Computed values

1. otherwise bare GaAs(110), reaction PH2* → PH* + H* (decomposition of an adsorbed fragment; the group's H moves to a surface As atom that is three or more bonds from its site, and its P atom bonds to a surface Ga atom that is two bonds from its site) at two bonded surface atoms (Ga-PH2 and As-H), 1.35 nm² simulation cell: transition-state theory on RPBE//r2SCAN+rVV10 (remark: r2SCAN+rVV10 missed its lab check on barriers) log10 of the rate constant in s⁻¹ at 400 °C -1.2, log10 of the rate constant in s⁻¹ at 550 °C 1.1, log10 of the rate constant in s⁻¹ at 700 °C 2.8
2. amorphous HfO2 with 6.7 OH/nm², reaction O-H* + Hf(MeCp)2Me(OMe) → O-Hf(MeCp)2(OMe)* + CH4 (Hf(MeCp)2Me(OMe) = methoxo(methyl)bis(methylcyclopentadienyl)hafnium) at a full inhibitor layer of butylphosphonic acid (bound by BuPO3H2 + OH* → PC4H10O3* + H2O; 3.3 per nm²), less one molecule per cell,, 1.19 nm² supercell, gas pressure 10 Pa: transition-state theory on optB88-vdW//r2SCAN+rVV10 (remark: not checked against measurements; an unconfirmed saddle; one patch of a glass that a learned potential made; with estimated vibrations) Arrhenius parameter Ea for the rate constant from the adsorbed state at 250 °C 0.86 eV, log10[k(250 °C)/s⁻¹] for the adsorbed precursor state reacting 3.2, log10 of the reaction probability at 250 °C -2.1